Calculated properties

We ran r2SCAN on V$_3$Zn$_3$Al (P6$_3$/m, no. 176) and found that its electron occupation of the 3d subshell per vanadium atom is 4.1, its normalized first moment of the occupied V 3d projected density of states about E$_F$ is -1.54 eV, its electron occupation of the 3d subshell per zinc atom is 9.9, its normalized first moment of the occupied Zn 3d projected density of states about E$_F$ is -7.63 eV, its electron occupation of the 3p subshell per aluminum atom is 2.8 and its normalized first moment of the occupied Al 3p projected density of states about E$_F$ is -3.16 eV.
We ran r2SCAN+U on CuCdPtO$_4$ (Imma, no. 74) and found that its electron occupation of the 2p subshell per oxygen atom is 5.1 and its VBM-referenced center of mass of the occupied O 2p partial DOS is -3.76 eV.
We ran r2SCAN+rVV10 on C$_{12}$H$_{10}$ClN$_3$O$_4$ (P$\bar{1}$, no. 2) and found that its electron occupation of the 2p subshell per carbon atom is 2.7, its VBM-referenced center of mass of the occupied C 2p partial DOS is -5.10 eV, its electron occupation of the 1s subshell per hydrogen atom is 0.6, its VBM-referenced center of mass of the occupied H 1s partial DOS is -6.19 eV, its electron occupation of the 2p subshell per oxygen atom is 4.6 and its VBM-referenced center of mass of the occupied O 2p partial DOS is -3.56 eV.
We ran r2SCAN on AgSbAsO$_6$ (C2/c, no. 15) and found that its electron occupation of the 4d subshell per silver atom is 9.4, its VBM-referenced center of mass of the occupied Ag 4d partial DOS is -2.64 eV, its electron occupation of the 5s subshell per antimony atom is 0.7, its VBM-referenced center of mass of the occupied Sb 5s partial DOS is -8.66 eV, its electron occupation of the 5p subshell per antimony atom is 1.1 and its VBM-referenced center of mass of the occupied Sb 5p partial DOS is -5.22 eV.
We ran r2SCAN on CuNiS$_2$ (P$\bar{4}$m2, no. 115) and found that its electron occupation of the 3d subshell per copper atom is 9.6, its normalized first moment of the occupied Cu 3d projected density of states about E$_F$ is -2.63 eV, its electron occupation of the 3d subshell per nickel atom is 8.5, its normalized first moment of the occupied Ni 3d projected density of states about E$_F$ is -2.60 eV, its electron occupation of the 3p subshell per sulfur atom is 4.8 and its normalized first moment of the occupied S 3p projected density of states about E$_F$ is -4.01 eV.
We ran r2SCAN on ordered NbPtIn$_{0.5}$Al$_{0.5}$ (Pm, no. 6) and found that its electron occupation of the 4d subshell per niobium atom is 4.1, its VBM-referenced center of mass of the occupied Nb 4d partial DOS is -2.31 eV, its electron occupation of the 5d subshell per platinum atom is 8.7, its VBM-referenced center of mass of the occupied Pt 5d partial DOS is -4.33 eV, its electron occupation of the 5s subshell per indium atom is 1.1 and its VBM-referenced center of mass of the occupied In 5s partial DOS is -6.05 eV.
We ran r2SCAN+rVV10 on antimony(III) telluride (Sb$_2$Te$_3$) (Fdd2, no. 43) and found that its electron occupation of the 5s subshell per antimony atom is 1.9, its normalized first moment of the occupied Sb 5s projected density of states about E$_F$ is -9.15 eV, its electron occupation of the 5p subshell per antimony atom is 2.8, its electron occupation of the 5s subshell per tellurium atom is 1.9, its normalized first moment of the occupied Te 5s projected density of states about E$_F$ is -11.16 eV and its electron occupation of the 5p subshell per tellurium atom is 4.2.
We ran r2SCAN+rVV10 on KAgHgBr$_4$ (P2$_1$/m, no. 11) and found that its electron occupation of the 3p subshell per potassium atom is 6.0, its VBM-referenced center of mass of the occupied K 3p partial DOS is -12.65 eV, its electron occupation of the 4d subshell per silver atom is 9.9, its VBM-referenced center of mass of the occupied Ag 4d partial DOS is -2.00 eV, its electron occupation of the 5d subshell per mercury atom is 10 and its VBM-referenced center of mass of the occupied Hg 5d partial DOS is -6.06 eV.
We ran r2SCAN on MgCoP (Pnma, no. 62) and found that its electron occupation of the 3d subshell per cobalt atom is 8.1, its normalized first moment of the occupied Co 3d projected density of states about E$_F$ is -2.14 eV, its electron occupation of the 3p subshell per phosphorus atom is 4.3 and its normalized first moment of the occupied P 3p projected density of states about E$_F$ is -5.00 eV.
We ran r2SCAN on Mg2In2Ga15 (R-3m) and found that its electron occupation of the 5s subshell per indium atom is 1.3, its normalized first moment of the occupied In 5s projected density of states about E$_F$ is -4.07 eV, its electron occupation of the 5p subshell per indium atom is 1.4, its normalized first moment of the occupied In 5p projected density of states about E$_F$ is -3.64 eV, its electron occupation of the 4s subshell per gallium atom is 1.2 and its normalized first moment of the occupied Ga 4s projected density of states about E$_F$ is -5.79 eV.
We ran r2SCAN on Hf$_3$TaGa$_2$ (Fmm2, no. 42) and found that its electron occupation of the 5d subshell per hafnium atom is 3.0, its normalized first moment of the occupied Hf 5d projected density of states about E$_F$ is -1.44 eV, its electron occupation of the 5d subshell per tantalum atom is 3.9, its normalized first moment of the occupied Ta 5d projected density of states about E$_F$ is -1.31 eV, its electron occupation of the 4s subshell per gallium atom is 1.0 and its normalized first moment of the occupied Ga 4s projected density of states about E$_F$ is -6.76 eV.
When TaPdGe (Pnma) is calculated with r2SCAN, the electron occupation of the 4p subshell per germanium atom is 3.0 and the normalized first moment of the occupied Ge 4p projected density of states about E$_F$ is -4.26 eV.
We ran r2SCAN on BaNiRuAs$_2$ (I$\bar{4}$m2, no. 119) and found that its electron occupation of the 5p subshell per barium atom is 6.0, its normalized first moment of the occupied Ba 5p projected density of states about E$_F$ is -14.22 eV, its electron occupation of the 3d subshell per nickel atom is 8.9, its normalized first moment of the occupied Ni 3d projected density of states about E$_F$ is -2.35 eV, its electron occupation of the 4d subshell per ruthenium atom is 7.5 and its normalized first moment of the occupied Ru 4d projected density of states about E$_F$ is -2.95 eV.
We ran r2SCAN on NbCoIrAl (F$\bar{4}$3m, no. 216) and found that its electron occupation of the 3p subshell per aluminum atom is 2.5 and its normalized first moment of the occupied Al 3p projected density of states about E$_F$ is -3.86 eV.
We ran r2SCAN on YRh$_5$SnP$_2$ (P4/mmm, no. 123) and found that its electron occupation of the 4d subshell per yttrium atom is 2.0, its normalized first moment of the occupied Y 4d projected density of states about E$_F$ is -3.73 eV, its electron occupation of the 4d subshell per rhodium atom is 8.3, its normalized first moment of the occupied Rh 4d projected density of states about E$_F$ is -2.86 eV, its electron occupation of the 5s subshell per tin atom is 1.4 and its normalized first moment of the occupied Sn 5s projected density of states about E$_F$ is -8.09 eV.
We ran r2SCAN+rVV10 on C14H6AgN7O3 (Cm) and found that its electron occupation of the 4d subshell per silver atom is 9.9, its VBM-referenced center of mass of the occupied Ag 4d partial DOS is -1.55 eV, its electron occupation of the 2p subshell per carbon atom is 2.4, its VBM-referenced center of mass of the occupied C 2p partial DOS is -5.75 eV, its electron occupation of the 2p subshell per oxygen atom is 4.5 and its VBM-referenced center of mass of the occupied O 2p partial DOS is -3.85 eV.
When TbCrB$_4$ (Pbam, no. 55) is calculated with r2SCAN, the electron occupation of the 5d subshell per terbium atom is 2.1, the normalized first moment of the occupied Tb 5d projected density of states about E$_F$ is -3.98 eV, the electron occupation of the 3d subshell per chromium atom is 4.9, the normalized first moment of the occupied Cr 3d projected density of states about E$_F$ is -2.58 eV, the electron occupation of the 2p subshell per boron atom is 2.5 and the normalized first moment of the occupied B 2p projected density of states about E$_F$ is -4.32 eV.
We ran r2SCAN on K$_2$CuMnS$_4$ (Fddd, no. 70) and found that its electron occupation of the 3p subshell per sulfur atom is 4.8 and its VBM-referenced center of mass of the occupied S 3p partial DOS is -2.79 eV.
When CaLaFeO$_4$ (I4mm, no. 107) is calculated with r2SCAN+U, the electron occupation of the 2p subshell per oxygen atom is 5.1 and the VBM-referenced center of mass of the occupied O 2p partial DOS is -2.55 eV.
When La3Cu4Ga4 (Immm) is calculated with r2SCAN, the electron occupation of the 4s subshell per gallium atom is 1.2, the normalized first moment of the occupied Ga 4s projected density of states about E$_F$ is -6.29 eV, the electron occupation of the 4p subshell per gallium atom is 2.5 and the normalized first moment of the occupied Ga 4p projected density of states about E$_F$ is -1.99 eV.
We ran r2SCAN on Ni$_{14}$GaSi (P4/mmm, no. 123) and found that its electron occupation of the 3p subshell per silicon atom is 3.1 and its normalized first moment of the occupied Si 3p projected density of states about E$_F$ is -5.05 eV.
We ran r2SCAN on YSc$_3$ (Imm2, no. 44) and found that its electron occupation of the 4d subshell per yttrium atom is 2.3, its normalized first moment of the occupied Y 4d projected density of states about E$_F$ is -1.11 eV, its electron occupation of the 3d subshell per scandium atom is 1.8 and its normalized first moment of the occupied Sc 3d projected density of states about E$_F$ is -0.89 eV.
We ran r2SCAN on h-yttrium indium oxide and found that its electron occupation of the 4d subshell per yttrium atom is 1.1, its VBM-referenced center of mass of the occupied Y 4d partial DOS is -2.02 eV, its electron occupation of the 5s subshell per indium atom is 0.6, its VBM-referenced center of mass of the occupied In 5s partial DOS is -4.66 eV, its electron occupation of the 5p subshell per indium atom is 0.7 and its VBM-referenced center of mass of the occupied In 5p partial DOS is -2.82 eV.
When Ra$_2$YBiO$_6$ (Fm$\bar{3}$m, no. 225) is calculated with r2SCAN, the electron occupation of the 2p subshell per oxygen atom is 5.1 and the VBM-referenced center of mass of the occupied O 2p partial DOS is -1.34 eV.
When Y2Sc5Ir3 (Cmc21) is calculated with r2SCAN, the electron occupation of the 4d subshell per yttrium atom is 2.2, the normalized first moment of the occupied Y 4d projected density of states about E$_F$ is -1.97 eV, the electron occupation of the 3d subshell per scandium atom is 1.8, the normalized first moment of the occupied Sc 3d projected density of states about E$_F$ is -1.90 eV, the electron occupation of the 5d subshell per iridium atom is 8.1 and the normalized first moment of the occupied Ir 5d projected density of states about E$_F$ is -2.81 eV.
When CaMoN$_2$ (P6$_3$/mmc, no. 194) is calculated with r2SCAN, the electron occupation of the 4d subshell per molybdenum atom is 4.3, the VBM-referenced center of mass of the occupied Mo 4d partial DOS is -4.41 eV, the electron occupation of the 2p subshell per nitrogen atom is 4.3 and the VBM-referenced center of mass of the occupied N 2p partial DOS is -4.84 eV.
When Ba2Pt5P (I4mm) is calculated with r2SCAN, the electron occupation of the 5p subshell per barium atom is 6.0, the normalized first moment of the occupied Ba 5p projected density of states about E$_F$ is -13.30 eV, the electron occupation of the 5d subshell per platinum atom is 9.1, the normalized first moment of the occupied Pt 5d projected density of states about E$_F$ is -3.02 eV, the electron occupation of the 3p subshell per phosphorus atom is 3.7 and the normalized first moment of the occupied P 3p projected density of states about E$_F$ is -5.23 eV.
When Fe$_4$Ni$_3$ (I4/mmm, no. 139) is calculated with r2SCAN, the electron occupation of the 3d subshell per iron atom is 6.7, the normalized first moment of the occupied Fe 3d projected density of states about E$_F$ is -3.17 eV, the electron occupation of the 3d subshell per nickel atom is 8.8 and the normalized first moment of the occupied Ni 3d projected density of states about E$_F$ is -2.47 eV.
We ran r2SCAN on Y$_2$FeIrGa$_4$ (Amm2, no. 38) and found that its electron occupation of the 4d subshell per yttrium atom is 2.1, its normalized first moment of the occupied Y 4d projected density of states about E$_F$ is -2.58 eV, its electron occupation of the 3d subshell per iron atom is 6.7, its normalized first moment of the occupied Fe 3d projected density of states about E$_F$ is -2.64 eV, its electron occupation of the 5d subshell per iridium atom is 8.1 and its normalized first moment of the occupied Ir 5d projected density of states about E$_F$ is -2.73 eV.
When CaRh$_2$Ge$_2$ (I4/mmm, no. 139) is calculated with r2SCAN, the electron occupation of the 4d subshell per rhodium atom is 8.4, the normalized first moment of the occupied Rh 4d projected density of states about E$_F$ is -3.01 eV, the electron occupation of the 4s subshell per germanium atom is 1.5, the normalized first moment of the occupied Ge 4s projected density of states about E$_F$ is -9.30 eV, the electron occupation of the 4p subshell per germanium atom is 3.0 and the normalized first moment of the occupied Ge 4p projected density of states about E$_F$ is -3.70 eV.
When Sc$_2$Pt$_3$Ge$_2$ (Pbam, no. 55) is calculated with r2SCAN, the electron occupation of the 4p subshell per germanium atom is 3.1 and the normalized first moment of the occupied Ge 4p projected density of states about E$_F$ is -4.32 eV.
We ran r2SCAN on ZrPdPt$_4$ (Cmcm, no. 63) and found that its electron occupation of the 4d subshell per zirconium atom is 2.9, its normalized first moment of the occupied Zr 4d projected density of states about E$_F$ is -3.45 eV, its electron occupation of the 4d subshell per palladium atom is 9.3, its normalized first moment of the occupied Pd 4d projected density of states about E$_F$ is -2.83 eV, its electron occupation of the 5d subshell per platinum atom is 9.0 and its normalized first moment of the occupied Pt 5d projected density of states about E$_F$ is -3.34 eV.